Computed values

Calculations on the elementary step HfI4* + H* → HfI3* + HI* on Hf/N-terminated HfN(100) with rev-vdW-DF2 (remark: freeing the products takes more than this barrier; a reactant or product has no intact minimum) yield a TS Hf···I distance (bond cleavage) of 4.86 angstrom, a r(I···H) of the newly forming bond in the transition structure of 1.79 angstrom, a ν_imag of the transition state (magnitude, slab frozen) of 84 cm⁻¹, a net QTAIM charge on the adsorbate in the transition state of -0.90 e and a zero-point energy correction to the forward activation energy of -0.06 eV.